First-principles data

1. second transition state in the aqueous cleavage of the Si-H bond of Si(SiH3)F2-H (a cluster model of silicon) by water (helped by H3PO4), 3 further explicit waters, etchant at 1 mol/L, associative path; at this point: Si-H breaks and H transfer: B3LYP-D4/C-PCM length of the Si–H bond to the leaving group 1.684 Å, magnitude of the imaginary vibrational frequency 959 cm-1
2. second transition state in the aqueous oxidation of the Si-H bond of Si(OSiH3)2(SiH3)-H (a cluster model of silicon's native oxide) by ClO⁻, 3 further explicit waters, etchant at 1 mol/L, multistep oxidation; at this point: H-O forms, Si-H breaks and O-Cl breaks: B3LYP-D4/C-PCM length of the Si–H bond to the leaving group 1.579 Å, magnitude of the imaginary vibrational frequency 330 cm-1
3. bimolecular gas-phase exchange SiH₂Br₂ + BH₃ → SiH₃Br + BH₂Br: ωB97X-D3(BJ) length of the newly formed Si–H bond in the first product 1.48 Å, Mayer bond order between the newly bonded Si and H atoms in the first product 0.95, Hirshfeld stockholder charge on the first product's silicon atom 0.31 e, B-Br bond length in the second product (bond formed by the reaction) 1.89 Å, second-product Mayer bond order for the newly created B–Br bond 1.34, B Hirshfeld charge (product 2) 0.15 e
4. second transition state in the aqueous cleavage of the Si-H bond of Si-H at a corner of a ten-atom cage cut from silicon and capped with H, as on a (111) face (a cluster model of silicon) by water (helped by NH3), 3 further explicit waters, etchant at 1 mol/L, associative path; at this point: Si-H breaks: B3LYP-D4/C-PCM length of the Si–H bond to the leaving group 2.284 Å, magnitude of the imaginary vibrational frequency 249 cm-1
5. transition state in the aqueous oxidation of the Si-H bond of Si(OSiH3)2(SiH3)-H (a cluster model of silicon's native oxide) by H2O2 with HCl, 3 further explicit waters, etchant at 1 mol/L, its parts already together, one-step oxidation; at this point: Si-O forms, H-O forms, Si-H breaks, O-O breaks and 2 H transfers: B3LYP-D4/C-PCM length of the Si–H bond to the leaving group 1.555 Å, magnitude of the imaginary vibrational frequency 571 cm-1, forming Si–O bond distance 1.822 Å, bond angle between the attacking and departing groups 62 deg
6. formation of GeH₃SiHI₂ from SiH₂I₂ and GeH₂ via gas-phase insertion: ωB97X-D3(BJ) Si···H distance for the cleaved bond in the product 3.17 Å, Mayer bond order (MBO) of the cleaved Si–H bond in the product 0.00, newly formed Si–Ge bond distance in the product 2.35 Å, Mayer bond order of the product's new silicon–germanium bond 0.95, newly formed Ge–H bond distance in the product 1.53 Å, Mayer bond order of the product's new germanium–hydrogen bond 0.96
7. the first transition state in the aqueous oxidation of the Si-H bond of Si(GeH3)3-H (a cluster model of SiGe) by ClO⁻, 3 further explicit waters, etchant at 1 mol/L, multistep oxidation; at this point: Si-O forms: B3LYP-D4/C-PCM length of the Si–H bond to the leaving group 1.485 Å, magnitude of the imaginary vibrational frequency 83 cm-1, forming Si–O bond distance 2.228 Å, bond angle between the attacking and departing groups 81 deg
8. second transition state in the aqueous cleavage of the Si-H bond of Si(OSiH3)2(SiH3)-H (a cluster model of silicon's native oxide) by NH2O⁻, 3 further explicit waters, etchant at 1 mol/L, associative path; at this point: Si-H breaks and H transfer: B3LYP-D4/C-PCM length of the Si–H bond to the leaving group 2.448 Å, magnitude of the imaginary vibrational frequency 1260 cm-1
9. second transition state in the aqueous cleavage of the Si-H bond of Si(SiH3)2F-H (a cluster model of silicon) by water (helped by H3PO4), 3 further explicit waters, etchant at 1 mol/L, associative path; at this point: H transfer: B3LYP-D4/C-PCM length of the Si–H bond to the leaving group 1.537 Å, magnitude of the imaginary vibrational frequency 527 cm-1
10. an intermediate of the gas-phase oxidative addition Rh(MeCp) + SiHCl3 → RhH(SiCl3)(MeCp), triplet, with both the old and the new bonds: ωB97X-D3(BJ) r_Si–H (bond cleaved in the reaction) 1.87 Å, Mayer bond order of the Si–H bond broken in the reaction 0.34, d(Rh–Si) for the bond formed by the reaction 2.28 Å, Mayer bond order (MBO) of the Rh–Si bond created during the reaction 0.88, d(Rh–H) for the bond formed by the reaction 1.61 Å, Mayer bond order (MBO) of the Rh–H bond created during the reaction 0.64
11. product complex of the gas-phase ligand exchange MoH2Cp2 + SiCl4 → MoHCp2Cl + SiHCl3, in the singlet electronic state: ωB97X-D3(BJ) d(Si–H) for the bond formed by the reaction 1.46 Å, Mayer bond order (MBO) of the Si–H bond created during the reaction 0.94
12. formation of SiHI₂ and CHF₃ from SiH₂I₂ and CF₃ via gas-phase abstraction: ωB97X-D3(BJ) Si–H interatomic distance for the bond that reacts in the first reactant 1.48 Å, Mayer bond order of the reacting Si-H bond in the first reactant 0.94, Si partial charge in the first reactant (Hirshfeld scheme) 0.24 e